[r²SCAN+SOC] SrLa2WO7 in P21/c, no. 14, free carriers (electrons) (remark: The electrons are so heavy that they may hop rather than move in bands, which the calculation assumes): highest power factor normalised by the relaxation time at 300 K = 7.1 ×10¹⁰ W/(m K² s), highest power factor normalised by the relaxation time at 600 K = 9.0 ×10¹⁰ W/(m K² s), highest power factor normalised by the relaxation time at 900 K = 8.7 ×10¹⁰ W/(m K² s)
[r²SCAN] La4Ir2Sb in Cmcm, no. 63: net magnetization = 0.0 μB per atom
[r²SCAN+U] Eu3Ga2P4 in C2/c, no. 15: paramagnetic Curie–Weiss temperature = 30 K
[r²SCAN with HSE06 band edges] CeSiO4 in I41/amd, no. 141, interstitial O: (0/2−) thermodynamic transition level below the conduction band edge = 0.30 eV
[r²SCAN with HSE06 band edges] α-PbO2-type SnO2 in Pbcn, Cl on O's site, in the growth that favours it most (remark: further charges may be stable): energy of formation for net charge +1 with the electron chemical potential at the VBM = -0.68 eV
[r²SCAN] MgCdGe2P4 in I-4: hole polaron effective mass = 0.45 m₀
[r²SCAN] BaAuGa2 in Cmcm: EFG tensor eigenvalue Vzz for Au = 13.5 ×10²¹ V/m², quadrupole asymmetry parameter for gold = 0.97
[r²SCAN+SOC] BiInS2 in R-3m, no. 166, holes (remark: The undoped crystal's own electrons and holes change the coefficient by 10 μV/K or more up to 10²¹ per cm³ at 300 K, up to 10²¹ at 600 K and up to 10²¹ at 900 K, and the second set's often at heavier doping and lower temperature too. Those values, of which some even have their sign reversed, hang on the overlap, and on giving electrons and holes the same relaxation time. r2SCAN can close a real gap. HSE06 gives these bands no gap): absolute Seebeck coefficient S(T = 300 K) at doping level N = 1e+18 cm⁻³ = -1 μV K⁻¹, absolute Seebeck coefficient S(T = 300 K) at doping level N = 1e+19 cm⁻³ = -1 μV K⁻¹
[r²SCAN] Pd12Cu6Au in R-3, 197Au Mössbauer spectrum: quadrupole splitting (QS) at the Au site = -0.17 mm/s, EFG tensor eigenvalue Vzz for Au = -1.61 ×10²¹ V/m², quadrupole asymmetry parameter for gold = 0.00
[r²SCAN] FeTaO4 in Cmm2, no. 35: magnetic transition temperature from mean-field theory (MFT) = 460 K, paramagnetic Curie–Weiss temperature = -407 K; vs lab value: FeTaO4 (P42/mnm): Curie-Weiss temperature -456 K
[r²SCAN] Ba3Rh2WO9 in P63/mmc: hole polaron effective mass = 7.1 m₀
[r²SCAN] ordered Ga0.75Al0.25N in Cm, no. 8: r.m.s. amplitude of vibration of gallium parallel to the a axis at 298 K = 0.057 Å, b-axis RMS displacement of Ga at 298 K = 0.056 Å, rms vibrational amplitude of gallium in the c direction at 298 K = 0.056 Å, r.m.s. amplitude of vibration of aluminum parallel to the a axis at 298 K = 0.058 Å, b-axis RMS displacement of Al at 298 K = 0.056 Å, rms vibrational amplitude of aluminum in the c direction at 298 K = 0.056 Å
[r²SCAN+rVV10] CsNaHg2Br6 in R-3: EFG tensor eigenvalue Vzz for Hg = 0.77 ×10²¹ V/m², quadrupole asymmetry parameter for mercury = 0.00, magnitude of the Hg quadrupole coupling constant = 7.19 MHz, highest-frequency Hg NQR line = 3.59 MHz
[r²SCAN] SrSO4 in P6422, at 300 K: phonon thermal conductivity (κph) = 3.0 W/(m K), lattice thermal conductivity without isotope scattering = 3.1 W/(m K), phonon thermal conductivity for a grain size of 100 nm = 2.3 W/(m K), thermal diffusivity due to phonons = 1.8 mm²/s, heat-capacity-weighted relative anharmonic linewidth (% of phonon frequency) = 1.9; vs lab value: SrSO4 (celestite, Pnma): thermal conductivity 1.88 W/(m K) (single crystal, 273 K, crystal orientation unknown)
[r²SCAN] YCo3C in Pm-3m, no. 221: spin wave stiffness parameter Dsw = 834 meV Å², exchange stiffness constant = 20 pJ/m
[r²SCAN+rVV10] K3NpSb3Se8 in R-3m, no. 166, antimony-121 Mössbauer spectra: isomeric shift of Sb referred to InSb = -8.30 mm/s, eQV_zz(Sb) = 1.14 mm/s, EFG tensor eigenvalue Vzz for Sb = 2.60 ×10²¹ V/m², quadrupole asymmetry parameter for antimony = 0.99
[HSE06+SOC] skippenite (Bi2TeSe2) in R-3m, electrons: absolute Seebeck coefficient S(T = 900 K) at doping level N = 1e+18 cm⁻³ = -58 μV K⁻¹
[r²SCAN+SOC] Ba3Sr3Sb2N2 in P63/mmc, no. 194 (remark: The undoped crystal's own electrons and holes change the coefficient by 10 μV/K or more up to 10¹⁸ per cm³ at 900 K, and the second set's often at heavier doping and lower temperature too. Those values hang on the gap, and on giving electrons and holes the same relaxation time. r2SCAN usually makes a gap too narrow. HSE06 gives these bands a gap of 1.25 eV): 900 K thermoelectric power (TEP) without doping = -18 μV K⁻¹
[r²SCAN+SOC] GdBi2O4Cl in P4/mmm, no. 123: anisotropy constant K = 0.068 MJ/m³, magnetocrystalline anisotropy energy = 0.058 meV per magnetic atom
[r²SCAN+rVV10 shifted to the HSE06 gap] C6H8N4O2 in P21/c, no. 14: n at 589 nm = 2.18
[r²SCAN+SOC] MgCoPd6 in P4/mmm, no. 123: anisotropy constant K = 0.57 MJ/m³, magnetocrystalline anisotropy energy = 0.42 meV per magnetic atom, anisotropy field Ba = 4.4 T, magnetic hardness parameter κ = 2.57, theoretical limit of the magnetic energy product (BH)_max = 22 kJ/m³
[r²SCAN] ZnAu2F8 in P21/c, no. 14: magnitude of the Au quadrupole coupling constant = 345 MHz, highest-frequency Au NQR line = 173 MHz
[HSE06+SOC] MgNb2O4 in Pbcm, no. 57: undoped a-axis Seebeck coefficient at 900 K = 537 μV K⁻¹, Sc (undoped, 900 K) = 468 μV K⁻¹
[r²SCAN+SOC] Sr2GaRuO6 in C2/m: local orbital moment on Ru with [−0.04 1 0.50] as the spin quantisation axis = -0.020 μB, local orbital moment on Ru with [0.65 −0.14 1] as the spin quantisation axis = -0.018 μB
[r²SCAN] SrPd2B2C in I4/mmm, no. 139: daylight transmission at 10 nm thickness = 36 %
[r²SCAN] Ti4Au2Zn5 in P2/m, no. 10: EFG tensor eigenvalue Vzz for Au = 17.1 ×10²¹ V/m², quadrupole asymmetry parameter for gold = 0.67, magnitude of the Au quadrupole coupling constant = 226 MHz, highest-frequency Au NQR line = 121 MHz
[MS2] ZrCl3 in P63/mcm, no. 193: μ_spin(Zr) = 0.11 μB
[r²SCAN] WFeIr2 in Pmmm: magnitude of the Ir quadrupole coupling constant = 134 MHz, highest-frequency Ir NQR line = 67.8 MHz
[r²SCAN+rVV10] Pd(NO3)2 in P21/c, no. 14, at 300 K: frequency ω at which the normalized cumulative κL of 100 nm grains reaches 50% = 61 cm⁻¹, frequency ω at which the normalized cumulative κL of 100 nm grains reaches 90% = 183 cm⁻¹
[r²SCAN+SOC] Mn2C in Pnnm: Mn orbital magnetic moment (spin quantization axis along a) = 0.014 μB, Mn orbital moment for magnetization along the b axis = 0.013 μB
[r²SCAN+rVV10 with HSE06 band edges] Fm-3m CaS(100) on P42/mnm FeGa3(001): Ev(film) - Ev(substrate) = -1.54 eV, Ec(film) - Ec(substrate) = 0.95 eV
[r²SCAN+SOC] Co4Ni8Pt in C2/m, no. 12: magnetocrystalline anisotropy energy = 0.077 meV per magnetic atom